{"compound": "GeH4 on an initially clean (10-10) surface of GaN", "system": "coverage 1.01 × 10¹⁴ cm⁻², molecular state", "method": "ωB97M-V//r2SCAN+rVV10", "remark": "not checked against measurements; at best metastable, as a reacted form is lower in r2SCAN+rVV10", "E_slab+ads − E_slab − E_ads,free [eV]": -0.48}
{"compound": "thermal ALD of ruthenium on Ru(10-11) with RuCp(CO)2Et as the precursor and O2 as the co-reactant", "system": "doses: 10 Pa for 2 s then 100 Pa for 10 s, with 5 s purges", "method": "a mean-field microkinetic model on r2SCAN+rVV10//rev-vdW-DF2 (worse than guessing on published processes)", "remark": "this model missed its lab check; the model has no sink for the precursor's carbon, so any that stays limits growth; saturation is unsure, as dense layers rebuild the surface; self-limited growth, with solid RuO2 favoured", "net Ru GPC at 200 °C [atoms/nm²]": 1.4}
{"compound": "Si-N cleavage at SiF2-NH in the silicon nitride ring model SiF2NH(SiH2NH) by HF + H3O⁺ (aq)", "system": "3 additional explicit water molecules, 1 M preassociated etchant, associative pathway", "method": "ωB97M-V/SMD//B3LYP-D4", "remark": "this method missed its lab check; in ωB97M-V/SMD it lies below a neighboring minimum, so is no barrier from that side", "activation free energy ΔG‡ from the isolated reactants to TS1 at 25 °C (H transfer with formation of the Si-F bond) [kJ mol⁻¹]": 25.0}
{"compound": "gaseous Te(OiPr)2", "system": "name: diisopropoxotellurium", "method": "binary-encounter-Bethe (BEB) theory on G0W0 levels//ωB97X-D3(BJ)", "remark": "not checked against measurements", "total electron-impact ionization cross section at 8 eV [Å²]": 0.0142, "total electron-impact ionization cross section at 10 eV [Å²]": 0.621, "total electron-impact ionization cross section at 12 eV [Å²]": 1.58, "total electron-impact ionization cross section at 15 eV [Å²]": 4.18, "total electron-impact ionization cross section at 20 eV [Å²]": 9.97, "total electron-impact ionization cross section at 30 eV [Å²]": 18.3}
{"compound": "HCHO adsorbate on Rh(100)", "method": "r2SCAN+rVV10//rev-vdW-DF2", "remark": "the same calculation in rev-vdW-DF2 missed its lab check on binding energies", "ΔG of adsorption at 200 °C and a pressure of 10 Pa, harmonic adsorbate model [eV]": -0.59, "ΔG of adsorption at 300 °C and a pressure of 10 Pa, harmonic adsorbate model [eV]": -0.32, "ΔG of adsorption at 400 °C and a pressure of 10 Pa, harmonic adsorbate model [eV]": -0.06}
{"compound": "shorted thin-film capacitor of wurtzite-structured Al0.67Sc0.33N(0001) with Si-terminated NiSi2(111) as top and bottom electrodes", "system": "8 cation planes thick, ordered alloy with zigzag chains of the rarer cation, fluorite-type NiSi2 strained to fit the film, abrupt single-domain model, polarized from bottom to top, with one N vacancy in the outermost layer at the top interface, one per 83 Å², neutral cell, planes counted from the interface that the polarization points away from", "method": "r2SCAN+rVV10", "remark": "not checked against measurements", "layer-resolved density of states at EF for cation layer 1 [per eV per cation]": 0.0098, "layer-resolved density of states at EF for cation layer 2 [per eV per cation]": 0.0012, "layer-resolved density of states at EF for cation layer 3 [per eV per cation]": 0.00016, "layer-resolved density of states at EF for cation layer 4 [per eV per cation]": 6.8e-05, "layer-resolved density of states at EF for cation layer 5 [per eV per cation]": 0.00041, "layer-resolved density of states at EF for cation layer 6 [per eV per cation]": 0.0012}
{"compound": "product complex for the gas-phase silylation reaction SnCl2 + Si2Cl6 → Sn(SiCl3)Cl + SiCl4", "system": "singlet state", "method": "r2SCAN-D4//ωB97X-D3(BJ)", "remark": "not checked against measurements", "H_rel (298 K, separated reactants as zero) [kJ mol⁻¹]": 14.2}
{"compound": "reaction Ni(dmap)2* → Ni(CH3N(CH3)CHCH(CH3)O)(dmap)* + H* on Ni/Si-terminated NiSi(111) precovered with 3.9 CH3 per nm²", "system": "1.54 nm² cell, dmap: 1-dimethylamino-2-propoxide", "method": "RPBE//rev-vdW-DF2", "remark": "the layer rearranges into a higher form than its reference, and a lower one may exist; the clean surface was searched harder than the layer", "coverage-induced shift of the transition-state energy from its clean-surface value, both relative to the gas phase [eV]": 2.39}
{"compound": "a single Fe adatom at an A step (with a square microfacet) of Hf(0001)", "method": "DFT-PBEsol", "remark": "the same calculation in r2SCAN+rVV10 missed its lab check on barriers; functionals disagree on its spin", "hopping barrier for interlayer transport down the step, measured from the upper-edge site [eV]": 0.397, "excess energy of the hop-down transition state over the terrace-hop transition state [eV]": -0.153, "descent saddle-point energy for the exchange mechanism, relative to the upper-edge adsorption site [eV]": 0.397, "Ehrlich-Schwoebel (ES) barrier, exchange mechanism, as descent saddle minus terrace saddle [eV]": -0.153}
{"compound": "a 4-atom Nb cluster on bare tetragonal W2N(001), of the β-Mo2N type", "system": "lowest form found, unreacted with the surface", "method": "r2SCAN+rVV10", "remark": "this method missed its lab check; rests on an intact structure that is metastable against reacting with the surface; the program warned about an electronic state; the slab's magnetism may be an artefact; the surface is metastable, as it has a lower form", "Eb = [n E_adatom/slab − E_cluster/slab − (n − 1) E_slab]/n [eV]": 0.66, "energy cost of splitting off one atom as an isolated adatom [eV]": 1.32, "energy per atom relative to the bulk metal [eV]": 0.47, "E_bind per atom, free-atom reference (positive = stable) [eV]": 6.29, "ΔE of fission into supported clusters of size 2 and 2 [eV]": 1.87}
{"compound": "amorphous In-Ga-Zn oxide (In:Ga:Zn = 1:3:6)", "system": "O atom (neighbours Ga at 1.90 Å (which has 4 O), Zn at 1.97 Å (4 O), Zn at 2.03 Å (3 O), In at 2.17 Å (5 O); 2.61 Å from the defect) at an O vacancy (charge 0; the missing O was bonded to 1 Ga and 3 Zn; nearest metals Ga at 1.6 Å, Zn at 1.7 Å, Zn at 1.8 Å, Zn at 2.7 Å and Zn at 3.0 Å)", "method": "LAK with a full core hole on r2SCAN geometries", "remark": "such values missed their lab check; a learned potential made the glass", "O K-edge absorption onset shift relative to the same atom without the defect [eV]": -0.10, "O K-edge absorption centroid shift relative to the same atom without the defect [eV]": -0.02}
{"compound": "gaseous CuCl(PMe3)", "system": "name: chloro(trimethylphosphine)copper", "method": "G0W0@ωB97X-D3(BJ)//ωB97X-D3(BJ)", "remark": "not checked against measurements", "binding energy of occupied level 7, counted from the highest, with levels of like energy grouped [eV]": 13.0, "binding energy of occupied level 8, counted from the highest, with levels of like energy grouped [eV]": 14.8, "binding energy of occupied level 9, counted from the highest, with levels of like energy grouped [eV]": 15.2, "binding energy of occupied level 10, counted from the highest, with levels of like energy grouped [eV]": 15.9, "binding energy of occupied level 11, counted from the highest, with levels of like energy grouped [eV]": 16.4, "binding energy of occupied level 12, counted from the highest, with levels of like energy grouped [eV]": 19.0}